Computed values

compound & space group & theory & result \\
\hline
Zr(IO3)4 & P4/n & r2SCAN+rVV10 & electrons per atom (filled shells, Zr 4d) 1.7; band centre from the valence band top (filled shells, Zr 4d) -3.63 eV; electrons per atom (filled shells, I 5p) 2.2; band centre from the valence band top (filled shells, I 5p) -4.97 eV; electrons per atom (filled shells, O 2p) 4.9; band centre from the valence band top (filled shells, O 2p) -2.25 eV \\
orthorhombic InLuMnSe3 & Cmcm, #63 & r2SCAN+rVV10 & electrons per atom (filled shells, Lu 5d) 2.0; electrons per atom (filled shells, Lu 4f) 14; band centre from the valence band top (filled shells, Lu 4f) -4.78 eV; electrons per atom (filled shells, Mn 3d) 5.4; band centre from the valence band top (filled shells, Mn 3d) -3.00 eV; electrons per atom (filled shells, In 5s) 1.9 \\
monoclinic BaLaN4Re & P21/m, #11 & DFT-r2SCAN & electrons per atom (filled shells, Ba 5p) 6.0; band centre from the valence band top (filled shells, Ba 5p) -11.61 eV; electrons per atom (filled shells, La 5d) 1.4; band centre from the valence band top (filled shells, La 5d) -2.14 eV; electrons per atom (filled shells, La 4f) 0.2; band centre from the valence band top (filled shells, La 4f) -1.14 eV \\
tetragonal Rh4Y5Zn & P4/mmm, #123 & DFT-r2SCAN & electrons per atom (filled shells, Y 4d) 2.1; band centre from the Fermi level (filled shells, Y 4d) -2.36 eV; electrons per atom (filled shells, Rh 4d) 8.4; band centre from the Fermi level (filled shells, Rh 4d) -2.47 eV; electrons per atom (filled shells, Zn 3d) 9.9; band centre from the Fermi level (filled shells, Zn 3d) -7.30 eV \\
triclinic Cu2MgO8P2 & P1, #1 & r2SCAN+U & electrons per atom (filled shells, Cu 3d) 9.2; band centre from the valence band top (filled shells, Cu 3d) -3.44 eV; electrons per atom (filled shells, P 3p) 1.0; band centre from the valence band top (filled shells, P 3p) -5.49 eV; electrons per atom (filled shells, O 2p) 5.1; band centre from the valence band top (filled shells, O 2p) -3.28 eV \\
tetragonal AuGa4Sc5 & P4/mmm, #123 & DFT-r2SCAN & electrons per atom (filled shells, Ga 4p) 2.4; band centre from the Fermi level (filled shells, Ga 4p) -2.78 eV \\
tetragonal InSr & I4/mmm, #139 & DFT-r2SCAN & electrons per atom (filled shells, In 5s) 1.5; band centre from the Fermi level (filled shells, In 5s) -5.15 eV; electrons per atom (filled shells, In 5p) 2.7; band centre from the Fermi level (filled shells, In 5p) -1.34 eV \\
tetragonal Ag4Cu & P4/nmm, #129 & DFT-r2SCAN & electrons per atom (filled shells, Cu 3d) 9.8; band centre from the Fermi level (filled shells, Cu 3d) -2.81 eV; electrons per atom (filled shells, Ag 4d) 9.9; band centre from the Fermi level (filled shells, Ag 4d) -4.80 eV \\
Ti4Co2In5 & P2/m & DFT-r2SCAN & electrons per atom (filled shells, Ti 3d) 2.9; band centre from the Fermi level (filled shells, Ti 3d) -1.85 eV; electrons per atom (filled shells, Co 3d) 7.8; band centre from the Fermi level (filled shells, Co 3d) -2.40 eV; electrons per atom (filled shells, In 5s) 1.1; band centre from the Fermi level (filled shells, In 5s) -6.08 eV \\
monoclinic CoK2O6Se2 & C2/m, #12 & r2SCAN+U & electrons per atom (filled shells, O 2p) 5.0; band centre from the valence band top (filled shells, O 2p) -2.78 eV \\
La2Sn2O7 & Fd-3m & DFT-r2SCAN & electrons per atom (filled shells, La 5d) 1.1; band centre from the valence band top (filled shells, La 5d) -2.15 eV; electrons per atom (filled shells, La 4f) 0.2; band centre from the valence band top (filled shells, La 4f) -1.32 eV; electrons per atom (filled shells, Sn 5s) 0.7; band centre from the valence band top (filled shells, Sn 5s) -5.84 eV \\
monoclinic C8H9N3S & P21, #4 & r2SCAN+rVV10 & electrons per atom (filled shells, S 3p) 3.9; band centre from the valence band top (filled shells, S 3p) -3.73 eV \\
trigonal GdInO4Rb2 & P-3m1, #164 & DFT-r2SCAN & electrons per atom (filled shells, In 5s) 0.6; band centre from the valence band top (filled shells, In 5s) -4.27 eV; electrons per atom (filled shells, In 5p) 0.8; band centre from the valence band top (filled shells, In 5p) -2.45 eV; electrons per atom (filled shells, O 2p) 5.0; band centre from the valence band top (filled shells, O 2p) -1.44 eV \\
triclinic Co5IrNi4 & P1, #1 & DFT-r2SCAN & electrons per atom (filled shells, Co 3d) 7.7; band centre from the Fermi level (filled shells, Co 3d) -2.92 eV; electrons per atom (filled shells, Ni 3d) 8.8; band centre from the Fermi level (filled shells, Ni 3d) -2.41 eV; electrons per atom (filled shells, Ir 5d) 8.1; band centre from the Fermi level (filled shells, Ir 5d) -3.74 eV \\
monoclinic As4LaPaSr2 & P2/m, #10 & r2SCAN+rVV10 & electrons per atom (filled shells, As 4s) 1.6; band centre from the valence band top (filled shells, As 4s) -9.58 eV; electrons per atom (filled shells, As 4p) 4.1; band centre from the valence band top (filled shells, As 4p) -1.57 eV \\
Ta5NbRu6 & Immm & DFT-r2SCAN & electrons per atom (filled shells, Ta 5d) 3.8; band centre from the Fermi level (filled shells, Ta 5d) -3.11 eV; electrons per atom (filled shells, Nb 4d) 4.2; band centre from the Fermi level (filled shells, Nb 4d) -2.25 eV; electrons per atom (filled shells, Ru 4d) 7.3; band centre from the Fermi level (filled shells, Ru 4d) -2.98 eV \\
monoclinic cesium lanthanum sulfate & P21/c, #14 & DFT-r2SCAN & electrons per atom (filled shells, S 3p) 1.2; band centre from the valence band top (filled shells, S 3p) -5.89 eV; electrons per atom (filled shells, O 2p) 4.8; band centre from the valence band top (filled shells, O 2p) -2.59 eV \\
monoclinic CaLi2Te4U & P2/m, #10 & r2SCAN+rVV10 & electrons per atom (filled shells, U 6d) 2.5; electrons per atom (filled shells, U 5f) 2.9; band centre from the Fermi level (filled shells, U 5f) -1.11 eV; electrons per atom (filled shells, Te 5s) 1.7; band centre from the Fermi level (filled shells, Te 5s) -10.79 eV; electrons per atom (filled shells, Te 5p) 4.8 \\
In7Sn3 & C2/m & DFT-r2SCAN & electrons per atom (filled shells, In 5s) 1.3; band centre from the Fermi level (filled shells, In 5s) -4.67 eV; electrons per atom (filled shells, In 5p) 1.7; band centre from the Fermi level (filled shells, In 5p) -3.54 eV; electrons per atom (filled shells, Sn 5s) 1.5; band centre from the Fermi level (filled shells, Sn 5s) -6.84 eV \\
tetragonal AsLaOZr & P4/nmm, #129 & DFT-r2SCAN & electrons per atom (filled shells, La 5d) 1.4; band centre from the Fermi level (filled shells, La 5d) -4.08 eV; electrons per atom (filled shells, La 4f) 0.2; band centre from the Fermi level (filled shells, La 4f) -3.52 eV; electrons per atom (filled shells, Zr 4d) 3.1; band centre from the Fermi level (filled shells, Zr 4d) -1.88 eV \\
orthorhombic CsS4SiSm & P212121, #19 & r2SCAN+rVV10 & electrons per atom (filled shells, Cs 5p) 6.0; band centre from the valence band top (filled shells, Cs 5p) -7.30 eV; electrons per atom (filled shells, Sm 5d) 1.7; electrons per atom (filled shells, Si 3p) 2.2; electrons per atom (filled shells, S 3p) 4.8; band centre from the valence band top (filled shells, S 3p) -1.74 eV \\
triclinic Li2SnSe3·7H2O & P-1, #2 & r2SCAN+rVV10 & electrons per atom (filled shells, H 1s) 0.4; band centre from the valence band top (filled shells, H 1s) -7.93 eV; electrons per atom (filled shells, Se 4p) 4.7; band centre from the valence band top (filled shells, Se 4p) -1.15 eV \\
triclinic Br6HgTl2U & P1, #1 & r2SCAN+U & electrons per atom (filled shells, Tl 6s) 2.0; band centre from the valence band top (filled shells, Tl 6s) -3.78 eV; electrons per atom (filled shells, Tl 6p) 0.8; electrons per atom (filled shells, Hg 5d) 10; band centre from the valence band top (filled shells, Hg 5d) -4.27 eV; electrons per atom (filled shells, U 6d) 2.2 \\
rhombohedral Ta2V11 & R-3m, #166 & DFT-r2SCAN & electrons per atom (filled shells, Ta 5d) 4.0; band centre from the Fermi level (filled shells, Ta 5d) -1.62 eV; electrons per atom (filled shells, V 3d) 4.0; band centre from the Fermi level (filled shells, V 3d) -1.32 eV \\
tetragonal AuIn2Zr & P4/mmm, #123 & DFT-r2SCAN & electrons per atom (filled shells, In 5p) 2.2; band centre from the Fermi level (filled shells, In 5p) -3.46 eV \\
trigonal PtSeTe & P3m1, #156 & r2SCAN+rVV10 & electrons per atom (filled shells, Pt 5d) 8.6; band centre from the Fermi level (filled shells, Pt 5d) -4.37 eV; electrons per atom (filled shells, Te 5s) 1.9; band centre from the Fermi level (filled shells, Te 5s) -12.13 eV; electrons per atom (filled shells, Te 5p) 3.9; band centre from the Fermi level (filled shells, Te 5p) -4.13 eV \\
triclinic C16H20N6O8Zn & P-1, #2 & r2SCAN+rVV10 & electrons per atom (filled shells, N 2p) 3.5; band centre from the valence band top (filled shells, N 2p) -4.99 eV; electrons per atom (filled shells, H 1s) 0.5; band centre from the valence band top (filled shells, H 1s) -6.39 eV \\
tetragonal Pt2TaZn & P4/mmm, #123 & DFT-r2SCAN & electrons per atom (filled shells, Ta 5d) 4.0; band centre from the Fermi level (filled shells, Ta 5d) -3.05 eV; electrons per atom (filled shells, Pt 5d) 9.0; band centre from the Fermi level (filled shells, Pt 5d) -4.19 eV; electrons per atom (filled shells, Zn 3d) 10; band centre from the Fermi level (filled shells, Zn 3d) -7.73 eV \\
MnRuPtZn & F-43m & DFT-r2SCAN & electrons per atom (filled shells, Mn 3d) 5.5; band centre from the Fermi level (filled shells, Mn 3d) -2.86 eV; electrons per atom (filled shells, Ru 4d) 7.7; band centre from the Fermi level (filled shells, Ru 4d) -2.14 eV; electrons per atom (filled shells, Pt 5d) 9.1; band centre from the Fermi level (filled shells, Pt 5d) -3.80 eV \\
RbLi2CeI6 & R3 & r2SCAN+U & electrons per atom (filled shells, Rb 4p) 6.0; band centre from the valence band top (filled shells, Rb 4p) -10.06 eV; electrons per atom (filled shells, Ce 5d) 1.7; electrons per atom (filled shells, Ce 4f) 1.2; band centre from the valence band top (filled shells, Ce 4f) -0.07 eV; electrons per atom (filled shells, I 5p) 5.5 \\
BaAgAs & P-6m2 & r2SCAN+rVV10 & electrons per atom (filled shells, As 4p) 4.6; band centre from the valence band top (filled shells, As 4p) -2.38 eV \\
orthorhombic B3Fe8Sn2 & Pmmn, #59 & DFT-r2SCAN & electrons per atom (filled shells, B 2p) 2.8; band centre from the Fermi level (filled shells, B 2p) -5.23 eV \\